First-principles data

a-SiO2 terminated by OH at an areal density of 4.1 nm⁻², band of the rock of CH3 bonded to Si (mixed with the symmetric Si-O stretch of O bonded to two Si; the 2nd highest in wavenumber of 3 such; 2 modes per cell) at the reacting site after the step O-H* + O-SiMe2(NMe2)* → (O)2SiMe2* + HNMe2 (earlier: SiMe2(NMe2)2 binds at O-H and loses NMe2 as HNMe2), lateral cell size 1.5 nm² | r²SCAN+rVV10 (remark: such values missed their lab check in r2SCAN+rVV10; one small patch, and a learned potential made the glass; the product may have lower forms) | harmonic wavenumber of the band's lowest mode: 747 cm-1 | harmonic wavenumber of the band's highest mode: 765 cm-1
bare Si(100), with buckled dimers (p(2×2)), band of the antisymmetric C-H stretch of CH3 bonded to N (the lower in wavenumber of 2 such; 2 modes per cell) at the reacting site after the step SiMe3(NMe2) → SiMe3* + NMe2*, 1.2 nm² cell | r²SCAN+rVV10 (remark: the product may have lower forms) | harmonic wavenumber of the band's lowest mode: 2997 cm-1 | harmonic wavenumber of the band's highest mode: 3006 cm-1